ordered Zn0.25Cd0.75AlAsO [P1, #1] / HSE06 / crystal density: 4.968 g/cc / average nearest-neighbor distance ⟨dNN⟩: 2.052 Å / unit cell dimension a: 6.272 Å / unit-cell parameter b: 6.530 Å / lattice parameter c: 7.144 Å / mean interatomic distance between zinc and its 3 nearest neighbouring atoms: 2.071 Å
W2Ni [I4/mcm, #140] / r2SCAN / crystal density: 16.83 g/cc / average nearest-neighbor distance ⟨dNN⟩: 2.481 Å / unit cell dimension a: 5.965 Å / lattice parameter c: 4.728 Å / ⟨dNN⟩ (Ni site, 10-fold coordination): 2.505 Å
dinickel orthosilicate spinel, -0.8% (110) biaxial strain / HSE06 / crystal density: 5.391 g/cc / average nearest-neighbor distance ⟨dNN⟩: 1.764 Å / smallest first-neighbour distance of silicon: 1.650 Å / distance from silicon to the furthest atom in its first coordination sphere: 1.652 Å / ε⊥ (normal to the (110) plane): 0.668 % [measured: unstrained Ni2SiO4 (spinel, Fd-3m): density = 5.351 g/cm³ (single crystal, 298 K)]
BeCd2Te3 [Cmc2_1, #36] / r2SCAN / crystal density: 5.619 g/cc / average nearest-neighbor distance ⟨dNN⟩: 2.581 Å / unit cell dimension a: 13.22 Å / unit-cell parameter b: 7.648 Å / lattice parameter c: 7.207 Å / ⟨dNN⟩ (Cd site, 4-fold coordination): 2.837 Å
SnFe3Ge2 [P6/mmm, #191] / r2SCAN / crystal density: 7.587 g/cc / average nearest-neighbor distance ⟨dNN⟩: 2.531 Å / unit cell dimension a: 5.191 Å / lattice parameter c: 4.047 Å / ⟨dNN⟩ (Fe site, 10-fold coordination): 2.565 Å
Zr2TaSi6 [C222, #21] / r2SCAN / crystal density: 6.219 g/cc / average nearest-neighbor distance ⟨dNN⟩: 2.629 Å / unit cell dimension a: 4.896 Å / unit-cell parameter b: 8.557 Å / lattice parameter c: 6.781 Å / ⟨dNN⟩ (Ta site, 10-fold coordination): 2.766 Å
MgScMn2Al [I-4m2, #119] / PBEsol / crystal density: 4.148 g/cc / mean interatomic distance between scandium and its 16 nearest neighbouring atoms: 3.121 Å
ordered AgAlTe0.5Se1.5 [Pm, #6] / r2SCAN / crystal density: 4.951 g/cc / average nearest-neighbor distance ⟨dNN⟩: 2.434 Å / unit cell dimension a: 6.015 Å / unit-cell parameter b: 4.191 Å / lattice parameter c: 8.438 Å / β (conventional cell): 90.80 deg
V2MoFe [Fm-3m, #225] / r2SCAN / crystal density: 8.196 g/cc / average nearest-neighbor distance ⟨dNN⟩: 2.556 Å / unit cell dimension a: 5.902 Å / ⟨dNN⟩ (Mo site, 8-fold coordination): 2.556 Å
SrCdZn2Sn [Imm2] / r2SCAN / crystal density: 6.329 g/cc / average nearest-neighbor distance ⟨dNN⟩: 2.807 Å / unit cell dimension a: 4.434 Å / unit-cell parameter b: 4.488 Å / lattice parameter c: 11.85 Å / ⟨dNN⟩ (Cd site, 5-fold coordination): 2.817 Å
ScZn2Al3 [P6/mmm] / r2SCAN / crystal density: 4.159 g/cc / average nearest-neighbor distance ⟨dNN⟩: 2.663 Å / unit cell dimension a: 5.356 Å / lattice parameter c: 4.125 Å / ⟨dNN⟩ (Zn site, 6-fold coordination): 2.578 Å
rhombohedral nickel(III) fluoride [R-3c, #167] / r2SCAN / crystal density: 4.510 g/cc / ⟨dNN⟩ (Ni site, 6-fold coordination): 1.858 Å
CaAgGa3 [I-4m2, #119] / r2SCAN / crystal density: 5.971 g/cc / average nearest-neighbor distance ⟨dNN⟩: 2.679 Å / unit cell dimension a: 4.257 Å / lattice parameter c: 10.96 Å / ⟨dNN⟩ (Ag site, 8-fold coordination): 2.810 Å
BC8 elemental silicon, +0.5% (110) biaxial strain / r2SCAN / crystal density: 2.526 g/cc / average nearest-neighbor distance ⟨dNN⟩: 2.319 Å / smallest first-neighbour distance of silicon: 2.319 Å / distance from silicon to the furthest atom in its first coordination sphere: 2.402 Å / ε⊥ (normal to the (110) plane): -0.232 % [measured: Si (Si-III (gamma), cubic, Ia-3): density = 2.559 g/cm³ (metastable, after pressure release)]
V3Zn6AlGa2 [C2/m, #12] / r2SCAN / crystal density: 7.185 g/cc / average nearest-neighbor distance ⟨dNN⟩: 2.648 Å / unit cell dimension a: 9.400 Å / unit-cell parameter b: 5.316 Å / lattice parameter c: 6.584 Å / β (conventional cell): 91.67 deg
BaSr2Sc4O9 [R-3m, #166] / HSE06 / crystal density: 4.723 g/cc / average nearest-neighbor distance ⟨dNN⟩: 2.161 Å / unit cell dimension a: 5.716 Å / lattice parameter c: 23.72 Å / mean interatomic distance between barium and its 9 nearest neighbouring atoms: 2.943 Å / mean interatomic distance between strontium and its 9 nearest neighbouring atoms: 2.804 Å
monoclinic V6C5 [C2/m, #12] / r2SCAN / crystal density: 5.695 g/cc / average nearest-neighbor distance ⟨dNN⟩: 1.959 Å / unit cell dimension a: 5.090 Å / unit-cell parameter b: 8.781 Å / lattice parameter c: 5.067 Å / β (conventional cell): 109.7 deg
Zn5CdS2Se4 [P1, #1] / r2SCAN / crystal density: 5.026 g/cc / average nearest-neighbor distance ⟨dNN⟩: 2.392 Å / unit cell dimension a: 6.910 Å / unit-cell parameter b: 6.912 Å / lattice parameter c: 6.929 Å / ⟨dNN⟩ (Zn site, 4-fold coordination): 2.423 Å
Ti2WIn [P4/mmm, #123] / r2SCAN / crystal density: 9.406 g/cc / average nearest-neighbor distance ⟨dNN⟩: 2.780 Å / unit cell dimension a: 3.293 Å / lattice parameter c: 6.419 Å / ⟨dNN⟩ (In site, 14-fold coordination): 3.078 Å
Sc2SeTe2 [R-3m, #166] / rVV10 / crystal density: 5.022 g/cc / average nearest-neighbor distance ⟨dNN⟩: 2.856 Å / unit cell dimension a: 4.033 Å / lattice parameter c: 29.86 Å / ⟨dNN⟩ (Sc site, 6-fold coordination): 2.870 Å
V6CrMo3 [Amm2] / r2SCAN / crystal density: 7.843 g/cc / average nearest-neighbor distance ⟨dNN⟩: 2.589 Å / unit cell dimension a: 4.267 Å / unit-cell parameter b: 4.269 Å / lattice parameter c: 15.01 Å / mean interatomic distance between chromium and its 8 nearest neighbouring atoms: 2.587 Å
Ag3InCu2Sn2 [Amm2, #38] / PBEsol / crystal density: 9.253 g/cc / average nearest-neighbor distance ⟨dNN⟩: 2.760 Å / unit cell dimension a: 4.599 Å / unit-cell parameter b: 6.327 Å / lattice parameter c: 9.905 Å / ⟨dNN⟩ (In site, 12-fold coordination): 2.957 Å
MnPtCoNi5 [P4/mmm, #123] / r2SCAN / crystal density: 10.78 g/cc / average nearest-neighbor distance ⟨dNN⟩: 2.529 Å / unit cell dimension a: 3.578 Å / lattice parameter c: 7.248 Å / ⟨dNN⟩ (Mn site, 12-fold coordination): 2.530 Å
MgPb2Br5Cl [Cm, #8] / r2SCAN / crystal density: 5.115 g/cc / average nearest-neighbor distance ⟨dNN⟩: 2.764 Å / unit cell dimension a: 16.62 Å / unit-cell parameter b: 4.189 Å / lattice parameter c: 8.149 Å / β (conventional cell): 91.51 deg
Zn3HfTi2N6 [C2/m] / HSE06 / crystal density: 7.489 g/cc / average nearest-neighbor distance ⟨dNN⟩: 2.108 Å / unit cell dimension a: 5.332 Å / unit-cell parameter b: 9.274 Å / lattice parameter c: 5.259 Å / β (conventional cell): 109.0 deg
Mg3Hf3Ir3In2Ga [Imm2, #44] / HSE06 / crystal density: 11.97 g/cc / average nearest-neighbor distance ⟨dNN⟩: 2.761 Å / unit cell dimension a: 4.594 Å / unit-cell parameter b: 13.77 Å / lattice parameter c: 6.508 Å / mean interatomic distance between indium and its 8 nearest neighbouring atoms: 2.853 Å
BaSnS2 [P21/m] / PBEsol / crystal density: 4.705 g/cc / average nearest-neighbor distance ⟨dNN⟩: 2.839 Å / unit cell dimension a: 4.485 Å / unit-cell parameter b: 4.278 Å / lattice parameter c: 11.86 Å / β (conventional cell): 96.45 deg [measured: BaSnS2 (monoclinic, P21/c): density = 4.65 g/cm³ (calculated from X-ray cell)]
V8Pd [I4/mmm, #139] / r2SCAN / crystal density: 7.089 g/cc / average nearest-neighbor distance ⟨dNN⟩: 2.547 Å / unit cell dimension a: 8.890 Å / lattice parameter c: 3.046 Å / ⟨dNN⟩ (Pd site, 14-fold coordination): 2.794 Å
KAgAl2S4 [I-42m, #121] / r2SCAN / crystal density: 2.907 g/cc / average nearest-neighbor distance ⟨dNN⟩: 2.408 Å / unit cell dimension a: 5.292 Å / lattice parameter c: 13.43 Å / mean interatomic distance between aluminum and its 4 nearest neighbouring atoms: 2.281 Å
CuAgCdSnSTe3 [P1, #1] / r2SCAN / crystal density: 5.761 g/cc / average nearest-neighbor distance ⟨dNN⟩: 2.493 Å / unit cell dimension a: 6.202 Å / unit-cell parameter b: 6.242 Å / lattice parameter c: 7.456 Å / mean interatomic distance between silver and its 4 nearest neighbouring atoms: 2.732 Å
K4Ca2Cd2Bi3Sb [Fmm2, #42] / HSE06 / crystal density: 4.603 g/cc / average nearest-neighbor distance ⟨dNN⟩: 3.299 Å / unit cell dimension a: 10.10 Å / unit-cell parameter b: 10.11 Å / lattice parameter c: 17.11 Å / mean interatomic distance between antimony and its 4 nearest neighbouring atoms: 3.074 Å
ordered In0.4Ga0.4Al0.2P [Imm2, #44] / r2SCAN / crystal density: 4.092 g/cc / average nearest-neighbor distance ⟨dNN⟩: 2.401 Å / unit cell dimension a: 3.978 Å / unit-cell parameter b: 19.91 Å / lattice parameter c: 5.644 Å / ⟨dNN⟩ (P site, 4-fold coordination): 2.442 Å